{"formula": "amorphous In-Ga-O with In:Ga = 3:1", "case": "O atom (bonded to 4 In; 3.74 Å from the defect) at interstitial H (charge +1; as a hydroxyl; nearest metals In at 2.6 Å, In at 2.6 Å, In at 2.6 Å, In at 2.8 Å and In at 3.2 Å)", "xc": "r2SCAN meta-GGA", "remark": "such values missed their lab check; a learned potential made the glass; includes a lasting rearrangement of the glass", "¹⁷O QCC (C_Q) [MHz]": 1.06, "asymmetry parameter η of the electric field gradient tensor": 0.47}
{"formula": "regular Si-O bond near the interface of nitrided SiO2 on Si(001)", "case": "0.9 Å into the amorphous SiO2 from interface 1, total charge 0, reaction: among the atoms of Si-O + HF, a step that breaks F-H and forms Si-F and O-H", "xc": "HSE06 hybrid DFT", "remark": "one path at one site in one model; not checked against measurements", "reaction energy [eV]": 1.09}